Relaxed structures from a DFT study of interstitial Ta at the Frank partial of vacancy type in Si (Fd-3m)

They can include metastable forms and reference structures, such as a clean host or a free molecule. Learned potentials proposed many of the starting structures, and made any amorphous part.

The defect in the dipole's cell (Si616Ta, net moment 1 μB), relaxed in r2SCAN:
617
Lattice="21.269 -20.057 -2.2998 19.0102 20.057 1.6686 0 0 15.3992" pbc="T T T"
Si 34.037 -6.052 -0.572
Si 34.045 -3.657 -0.584
Si 29.531 -3.338 -0.594
Si 36.278 -2.788 -0.601
Si 31.862 -7.059 -0.546
Si 22.994 -13.389 -0.354
Si 23.022 -11.039 -0.363
Si 29.715 -10.599 -0.447
Si 25.248 -10.177 -0.395
Si 25.272 -7.825 -0.402
Si 20.741 -7.296 -0.36
Si 27.456 -6.852 -0.444
Si 20.731 -4.991 -0.362
Si 27.45 -4.499 -0.435
Si 22.932 -4.221 -0.372
Si 18.605 -1.135 -0.386
Si 18.44 -17.277 -0.31
Si 20.711 -16.524 -0.329
Si 20.74 -14.175 -0.328
Si 16.196 -13.309 -0.28
Si 16.206 -10.95 -0.281
Si 18.487 -10.335 -0.322
Si 18.502 -8.018 -0.335
Si 14.021 -6.877 -0.288
Si 14.038 -4.544 -0.33
Si 16.344 -4.168 -0.349
Si 22.778 -1.942 -0.314
Si 11.761 -9.707 -0.178
Si 11.731 -7.32 -0.154
Si 24.905 -1.147 -0.227
Si 24.635 1.103 -0.195
Si 7.358 -6.048 -0.074
Si 7.392 -3.631 -0.035
Si 9.662 -2.884 -0.043
Si 0.571 0.393 0.036
Si 2.818 -0.38 0.054
Si 7.313 0.44 0.136
Si 9.547 -0.348 0.242
Si 32.914 -2.866 1.341
Si 13.184 -1.368 1.267
Si 33.032 -0.423 1.283
Si 39.704 -0.378 1.324
Si 30.826 0.365 1.326
Si 37.458 0.395 1.313
Si 30.725 -6.333 1.386
Si 30.735 -3.905 1.364
Si 15.462 -1.138 1.42
Si 32.902 3.679 1.406
Si 32.936 6.091 1.44
Si 26.371 -13.257 1.541
Si 26.397 -10.882 1.526
Si 28.579 -9.884 1.486
Si 28.613 -7.496 1.478
Si 24.137 -7.124 1.533
Si 24.148 -4.789 1.541
Si 26.34 -3.814 1.515
Si 19.621 -1.918 1.547
Si 15.43 1.127 1.518
Si 30.635 2.971 1.528
Si 28.545 7.39 1.539
Si 28.517 9.77 1.542
Si 21.862 -17.286 1.594
Si 24.12 -16.489 1.58
Si 17.325 -14.119 1.636
Si 24.142 -14.126 1.568
Si 19.601 -13.418 1.603
Si 19.629 -11.078 1.598
Si 21.883 -10.308 1.567
Si 21.908 -7.973 1.56
Si 15.113 -7.743 1.632
Si 17.402 -7.237 1.592
Si 17.423 -4.94 1.576
Si 19.641 -4.223 1.566
Si 12.967 -3.654 1.593
Si 26.271 -1.483 1.626
Si 21.766 -1.147 1.598
Si 17.537 1.95 1.585
Si 23.955 4.197 1.63
Si 26.265 4.558 1.621
Si 26.265 6.9 1.599
Si 21.786 8.042 1.644
Si 21.8 10.361 1.648
Si 24.081 10.985 1.615
Si 24.094 13.346 1.629
Si 12.843 -10.633 1.729
Si 15.116 -10.085 1.651
Si 21.692 1.153 1.652
Si 17.359 4.228 1.667
Si 12.774 4.42 1.734
Si 19.559 5.008 1.652
Si 19.548 7.314 1.666
Si 14.991 7.807 1.71
Si 15.023 10.166 1.718
Si 17.25 11.044 1.687
Si 17.279 13.396 1.691
Si 19.535 14.189 1.669
Si 19.562 16.539 1.68
Si 21.836 17.294 1.67
Si 8.412 -6.986 1.838
Si 10.659 -6.364 1.796
Si 10.663 -3.946 1.84
Si 28.034 0.192 1.781
Si 23.832 1.93 1.768
Si 12.802 6.797 1.752
Si 10.567 10.594 1.772
Si 3.976 -3.549 1.918
Si 6.247 -2.799 1.907
Si 10.692 3.144 1.932
Si 6.23 3.66 1.94
Si 6.241 6.054 1.912
Si 8.419 7.053 1.878
Si 6.195 -0.387 2.036
Si 3.958 0.409 1.99
Si 3.994 2.801 1.953
Si 10.564 0.678 2.223
Si 29.79 -0.755 3.132
Si 12.604 -0.122 3.134
Si 36.35 -0.393 3.245
Si 34.129 0.407 3.222
Si 31.864 -7.064 3.31
Si 34.039 -6.052 3.278
Si 34.048 -3.657 3.264
Si 29.619 -3.189 3.305
Si 36.283 -2.788 3.251
Si 34.04 2.823 3.313
Si 36.307 3.573 3.293
Si 29.716 -10.601 3.406
Si 27.479 -6.798 3.413
Si 27.514 -4.422 3.425
Si 16.459 -1.9 3.365
Si 14.218 1.583 3.436
Si 29.62 4.047 3.419
Si 29.628 6.442 3.44
Si 31.878 7.039 3.377
Si 18.443 -17.276 3.542
Si 20.714 -16.522 3.523
Si 20.744 -14.172 3.523
Si 22.999 -13.383 3.497
Si 23.03 -11.031 3.488
Si 18.486 -10.336 3.528
Si 25.257 -10.16 3.456
Si 18.504 -8.016 3.514
Si 25.292 -7.802 3.452
Si 20.745 -7.29 3.488
Si 20.741 -4.982 3.485
Si 14.038 -4.544 3.519
Si 16.344 -4.168 3.5
Si 22.945 -4.205 3.469
Si 22.837 -1.919 3.497
Si 18.602 -1.136 3.46
Si 24.97 -1.111 3.526
Si 18.539 1.163 3.512
Si 25.177 7.773 3.53
Si 25.173 10.12 3.529
Si 27.443 10.688 3.483
Si 16.189 -13.317 3.568
Si 16.204 -10.954 3.568
Si 14.022 -6.877 3.561
Si 24.941 1.151 3.64
Si 20.679 1.937 3.565
Si 27.329 3.675 3.55
Si 13.973 3.868 3.633
Si 20.657 4.244 3.568
Si 16.162 4.821 3.602
Si 22.876 4.964 3.561
Si 16.158 7.148 3.625
Si 22.888 7.263 3.564
Si 18.384 7.998 3.597
Si 18.402 10.33 3.605
Si 20.655 11.102 3.578
Si 13.909 13.26 3.648
Si 20.681 13.44 3.588
Si 16.134 14.138 3.621
Si 22.958 14.146 3.562
Si 16.155 16.502 3.622
Si 18.413 17.301 3.61
Si 11.762 -9.707 3.671
Si 11.732 -7.321 3.696
Si 27.243 1.358 3.681
Si 11.667 7.49 3.691
Si 11.704 9.879 3.691
Si 13.882 10.884 3.65
Si 7.357 -6.046 3.777
Si 7.391 -3.63 3.816
Si 9.661 -2.883 3.807
Si 9.56 6.321 3.802
Si 2.82 -0.379 3.905
Si 0.573 0.394 3.889
Si 7.365 2.876 3.868
Si 9.548 3.891 3.852
Si 7.31 0.44 3.987
Si 9.546 -0.347 4.093
Si 30.775 0.352 5.035
Si 13.181 -1.369 5.116
Si 32.999 -0.43 5.112
Si 30.731 -6.344 5.247
Si 30.757 -3.925 5.218
Si 32.922 -2.871 5.193
Si 39.716 -0.379 5.183
Si 37.477 0.397 5.177
Si 28.578 -9.882 5.336
Si 28.616 -7.494 5.328
Si 15.46 -1.138 5.267
Si 30.622 2.912 5.276
Si 32.891 3.659 5.252
Si 32.925 6.08 5.284
Si 21.86 -17.286 5.447
Si 24.119 -16.488 5.431
Si 24.142 -14.125 5.419
Si 26.37 -13.256 5.391
Si 19.625 -11.082 5.448
Si 26.398 -10.88 5.376
Si 21.879 -10.313 5.417
Si 21.901 -7.98 5.41
Si 17.401 -7.239 5.441
Si 24.127 -7.134 5.382
Si 17.424 -4.941 5.424
Si 24.13 -4.806 5.389
Si 19.643 -4.223 5.411
Si 26.319 -3.856 5.367
Si 12.966 -3.654 5.442
Si 19.642 -1.917 5.379
Si 21.793 -1.149 5.415
Si 15.423 1.127 5.364
Si 17.528 1.951 5.427
Si 26.268 6.909 5.447
Si 28.553 7.38 5.375
Si 28.521 9.761 5.393
Si 17.32 -14.123 5.485
Si 19.597 -13.421 5.453
Si 15.112 -10.092 5.5
Si 15.111 -7.747 5.48
Si 26.103 -1.561 5.501
Si 21.736 1.151 5.47
Si 23.89 1.907 5.537
Si 17.359 4.229 5.514
Si 23.955 4.183 5.481
Si 26.254 4.575 5.462
Si 19.559 5.009 5.497
Si 19.546 7.315 5.514
Si 21.784 8.043 5.492
Si 21.799 10.362 5.496
Si 17.25 11.044 5.537
Si 24.08 10.985 5.461
Si 24.094 13.346 5.477
Si 17.28 13.396 5.541
Si 19.535 14.189 5.519
Si 19.563 16.539 5.531
Si 21.836 17.295 5.519
Si 12.838 -10.642 5.577
Si 10.659 -6.365 5.645
Si 12.774 4.42 5.584
Si 12.802 6.797 5.602
Si 14.991 7.807 5.56
Si 15.023 10.166 5.569
Si 10.568 10.591 5.625
Si 8.413 -6.989 5.687
Si 10.662 -3.947 5.689
Si 27.733 0.142 5.734
Si 8.42 7.052 5.729
Si 3.975 -3.547 5.768
Si 6.246 -2.798 5.758
Si 3.955 0.409 5.844
Si 3.993 2.801 5.805
Si 10.693 3.144 5.782
Si 6.23 3.66 5.791
Si 6.241 6.054 5.764
Si 6.194 -0.386 5.888
Si 10.565 0.678 6.073
Si 29.7 -0.669 6.857
Si 12.606 -0.123 6.984
Si 34.04 -6.051 7.13
Si 34.052 -3.655 7.118
Si 29.591 -3.144 7.11
Si 36.284 -2.789 7.103
Si 36.328 -0.394 7.087
Si 34.096 0.403 7.058
Si 36.299 3.569 7.141
Si 31.868 -7.067 7.166
Si 16.468 -1.9 7.206
Si 34.029 2.819 7.163
Si 29.625 3.981 7.238
Si 31.87 7.026 7.223
Si 22.996 -13.384 7.347
Si 23.028 -11.032 7.337
Si 29.716 -10.599 7.255
Si 25.256 -10.159 7.305
Si 25.29 -7.8 7.3
Si 20.736 -7.298 7.338
Si 27.481 -6.797 7.263
Si 20.729 -4.992 7.334
Si 27.512 -4.42 7.27
Si 16.344 -4.168 7.347
Si 22.929 -4.216 7.319
Si 18.614 -1.137 7.294
Si 18.546 1.162 7.341
Si 14.217 1.582 7.285
Si 29.626 6.402 7.269
Si 27.444 10.682 7.33
Si 18.429 -17.278 7.395
Si 20.706 -16.524 7.374
Si 20.739 -14.174 7.373
Si 16.182 -13.323 7.417
Si 16.198 -10.961 7.417
Si 18.48 -10.342 7.377
Si 18.497 -8.023 7.363
Si 14.02 -6.88 7.41
Si 14.038 -4.546 7.368
Si 22.762 -1.935 7.361
Si 24.869 -1.116 7.412
Si 20.688 1.936 7.376
Si 27.317 3.684 7.386
Si 20.652 4.242 7.413
Si 22.868 4.963 7.402
Si 22.888 7.262 7.408
Si 25.174 7.783 7.372
Si 18.384 7.997 7.446
Si 25.171 10.126 7.377
Si 20.656 11.101 7.428
Si 20.681 13.44 7.438
Si 22.957 14.147 7.411
Si 11.76 -9.712 7.518
Si 11.73 -7.324 7.544
Si 24.835 1.15 7.501
Si 13.976 3.867 7.481
Si 16.165 4.821 7.452
Si 16.159 7.147 7.475
Si 11.668 7.489 7.542
Si 11.705 9.878 7.544
Si 18.402 10.33 7.455
Si 13.883 10.884 7.501
Si 13.91 13.261 7.499
Si 16.136 14.136 7.473
Si 16.156 16.5 7.474
Si 18.414 17.301 7.462
Si 7.358 -6.046 7.625
Si 27.114 1.385 7.592
Si 7.392 -3.63 7.665
Si 9.662 -2.883 7.656
Si 0.572 0.394 7.75
Si 7.367 2.876 7.718
Si 9.549 3.891 7.702
Si 9.561 6.321 7.653
Si 2.819 -0.38 7.762
Si 7.313 0.44 7.837
Si 9.549 -0.348 7.943
Si 30.709 0.359 8.845
Si 32.95 -0.426 8.945
Si 30.726 -3.884 9.046
Si 32.906 -2.866 9.036
Si 13.193 -1.369 8.965
Si 39.693 -0.378 9.036
Si 37.44 0.394 9.031
Si 30.72 -6.32 9.083
Si 15.473 -1.138 9.115
Si 30.609 2.901 9.133
Si 32.879 3.651 9.104
Si 32.918 6.072 9.132
Si 26.37 -13.256 9.24
Si 26.397 -10.88 9.225
Si 28.578 -9.881 9.185
Si 28.614 -7.491 9.177
Si 24.122 -7.139 9.231
Si 24.119 -4.811 9.237
Si 26.308 -3.864 9.21
Si 19.607 -1.923 9.237
Si 15.432 1.127 9.208
Si 28.554 7.353 9.215
Si 28.523 9.744 9.236
Si 21.86 -17.287 9.294
Si 24.119 -16.488 9.279
Si 17.312 -14.128 9.335
Si 24.142 -14.125 9.268
Si 19.591 -13.426 9.303
Si 19.62 -11.086 9.297
Si 21.875 -10.317 9.266
Si 15.107 -10.097 9.35
Si 21.895 -7.985 9.259
Si 15.106 -7.752 9.33
Si 17.395 -7.244 9.29
Si 17.416 -4.946 9.273
Si 19.634 -4.228 9.261
Si 12.969 -3.654 9.292
Si 26.062 -1.574 9.345
Si 21.747 -1.15 9.28
Si 21.663 1.15 9.316
Si 17.539 1.948 9.266
Si 23.938 4.192 9.328
Si 26.238 4.591 9.294
Si 19.56 5.007 9.346
Si 26.26 6.921 9.289
Si 21.785 8.04 9.339
Si 21.8 10.36 9.345
Si 24.078 10.991 9.308
Si 24.093 13.35 9.326
Si 12.833 -10.647 9.426
Si 23.795 1.922 9.382
Si 17.361 4.227 9.363
Si 12.777 4.417 9.433
Si 19.547 7.313 9.362
Si 14.993 7.805 9.41
Si 15.025 10.165 9.419
Si 17.252 11.043 9.388
Si 17.28 13.396 9.393
Si 19.535 14.188 9.37
Si 19.562 16.539 9.383
Si 21.836 17.294 9.371
Si 8.415 -6.99 9.533
Si 10.66 -6.364 9.493
Si 10.665 -3.946 9.539
Si 12.805 6.793 9.451
Si 10.57 10.589 9.479
Si 3.977 -3.55 9.619
Si 6.247 -2.799 9.607
Si 27.679 0.133 9.551
Si 10.695 3.142 9.631
Si 6.231 3.661 9.64
Si 6.241 6.055 9.613
Si 8.42 7.054 9.579
Si 6.198 -0.387 9.738
Si 3.961 0.409 9.694
Si 3.995 2.801 9.654
Si 10.571 0.677 9.922
Si 29.642 -0.646 10.701
Si 12.615 -0.121 10.832
Si 36.277 -0.394 10.944
Si 34.019 0.394 10.925
Si 31.866 -7.072 10.995
Si 34.035 -6.05 10.975
Si 34.036 -3.653 10.966
Si 29.573 -3.128 10.958
Si 36.271 -2.789 10.953
Si 34.003 2.812 11.022
Si 36.282 3.563 10.996
Si 29.717 -10.605 11.1
Si 25.288 -7.801 11.148
Si 27.476 -6.796 11.111
Si 27.503 -4.417 11.116
Si 16.464 -1.901 11.065
Si 14.231 1.582 11.135
Si 29.607 3.963 11.114
Si 29.622 6.387 11.122
Si 31.864 7.019 11.072
Si 18.433 -17.278 11.24
Si 20.708 -16.524 11.221
Si 20.74 -14.174 11.221
Si 22.996 -13.384 11.195
Si 23.027 -11.032 11.186
Si 18.478 -10.343 11.227
Si 25.255 -10.16 11.154
Si 18.494 -8.024 11.213
Si 20.733 -7.301 11.187
Si 20.722 -4.995 11.184
Si 14.038 -4.546 11.219
Si 16.343 -4.169 11.199
Si 22.921 -4.221 11.169
Si 22.738 -1.942 11.214
Si 18.608 -1.137 11.162
Si 18.523 1.162 11.2
Si 20.657 1.939 11.236
Si 27.295 3.709 11.211
Si 25.168 7.796 11.214
Si 25.169 10.135 11.223
Si 27.445 10.68 11.172
Si 16.181 -13.323 11.269
Si 16.196 -10.96 11.268
Si 14.02 -6.879 11.26
Si 24.841 -1.118 11.259
Si 24.75 1.147 11.32
Si 27.004 1.428 11.322
Si 13.977 3.865 11.332
Si 20.652 4.245 11.268
Si 16.165 4.818 11.301
Si 22.871 4.964 11.261
Si 16.161 7.145 11.325
Si 22.885 7.264 11.261
Si 18.386 7.995 11.296
Si 18.404 10.328 11.306
Si 20.657 11.1 11.278
Si 13.911 13.261 11.349
Si 20.682 13.439 11.288
Si 16.136 14.137 11.323
Si 22.959 14.144 11.263
Si 16.154 16.501 11.327
Si 18.411 17.301 11.314
Si 11.761 -9.709 11.367
Si 11.73 -7.322 11.394
Si 11.671 7.483 11.39
Si 11.71 9.869 11.39
Si 13.884 10.883 11.351
Si 7.359 -6.048 11.474
Si 7.393 -3.632 11.514
Si 9.663 -2.884 11.506
Si 9.562 6.318 11.501
Si 2.82 -0.38 11.606
Si 0.573 0.393 11.59
Si 7.367 2.875 11.567
Si 9.55 3.889 11.55
Si 7.316 0.44 11.686
Si 9.551 -0.348 11.792
Si 13.186 -1.367 12.816
Si 32.888 -0.438 12.844
Si 30.602 0.286 12.757
Si 30.727 -6.35 12.917
Si 30.729 -3.929 12.869
Si 32.897 -2.879 12.896
Si 39.699 -0.379 12.873
Si 37.449 0.393 12.862
Si 28.579 -9.891 13.029
Si 28.613 -7.506 13.019
Si 15.465 -1.138 12.969
Si 32.871 3.656 12.975
Si 32.915 6.074 12.984
Si 21.86 -17.287 13.141
Si 24.119 -16.489 13.128
Si 24.141 -14.127 13.117
Si 26.37 -13.259 13.088
Si 19.624 -11.083 13.146
Si 26.396 -10.885 13.073
Si 21.877 -10.315 13.115
Si 21.897 -7.981 13.107
Si 17.399 -7.24 13.142
Si 24.123 -7.134 13.079
Si 17.419 -4.942 13.125
Si 24.119 -4.803 13.086
Si 19.638 -4.226 13.115
Si 26.306 -3.844 13.055
Si 12.968 -3.653 13.142
Si 19.623 -1.92 13.1
Si 15.433 1.127 13.068
Si 17.54 1.949 13.133
Si 30.587 2.948 13.055
Si 26.251 4.622 13.126
Si 26.254 6.945 13.132
Si 28.549 7.371 13.052
Si 28.522 9.757 13.084
Si 17.319 -14.123 13.184
Si 19.596 -13.422 13.151
Si 15.111 -10.091 13.201
Si 15.108 -7.747 13.181
Si 26.033 -1.547 13.203
Si 21.769 -1.148 13.152
Si 27.614 0.211 13.209
Si 21.647 1.153 13.17
Si 23.775 1.927 13.233
Si 17.359 4.227 13.216
Si 23.951 4.196 13.189
Si 19.558 5.007 13.2
Si 19.548 7.313 13.216
Si 21.786 8.042 13.192
Si 21.8 10.361 13.197
Si 17.252 11.042 13.237
Si 24.081 10.984 13.164
Si 24.095 13.346 13.179
Si 17.281 13.395 13.242
Si 19.536 14.187 13.219
Si 19.563 16.538 13.232
Si 21.837 17.293 13.22
Si 12.835 -10.637 13.278
Si 10.659 -6.365 13.344
Si 12.777 4.416 13.284
Si 12.805 6.793 13.303
Si 14.993 7.805 13.26
Si 15.025 10.164 13.268
Si 10.569 10.585 13.317
Si 8.414 -6.989 13.383
Si 10.664 -3.947 13.389
Si 8.42 7.049 13.426
Si 3.977 -3.55 13.468
Si 6.248 -2.8 13.456
Si 3.96 0.408 13.54
Si 3.995 2.801 13.502
Si 10.694 3.143 13.482
Si 6.231 3.659 13.488
Si 6.241 6.052 13.461
Si 6.197 -0.387 13.586
Si 10.567 0.678 13.773
Si 29.397 -0.999 14.319
Si 12.609 -0.121 14.684
Si 34.076 0.403 14.749
Si 36.314 -0.393 14.776
Si 36.297 3.568 14.843
Si 16.462 -1.899 14.916
Si 34.027 2.817 14.868
Si 31.878 7.031 14.928
Si 26.823 1.495 15.036
Si 14.223 1.582 14.988
Si 27.316 3.754 15.039
Si 29.664 4.078 14.999
Si 29.614 6.475 14.988
Si 27.444 10.682 15.025
Si 18.543 1.164 15.064
Ta 29.254 1.344 15.063
Si 20.683 1.939 15.114
Si 20.651 4.244 15.12
Si 22.868 4.967 15.112
Si 22.888 7.265 15.113
Si 25.176 7.779 15.081
Si 18.386 7.996 15.147
Si 25.172 10.123 15.082
Si 20.657 11.1 15.129
Si 20.683 13.439 15.138
Si 22.959 14.144 15.113
Si 13.976 3.866 15.183
Si 16.164 4.819 15.153
Si 16.16 7.146 15.176
Si 11.668 7.49 15.24
Si 11.704 9.879 15.239
Si 18.403 10.329 15.156
Si 13.882 10.885 15.199
Si 13.907 13.263 15.196
Si 16.134 14.137 15.17
Si 16.152 16.501 15.172
Si 18.411 17.301 15.159
Si 7.366 2.875 15.417
Si 9.549 3.891 15.4
Si 9.561 6.321 15.351
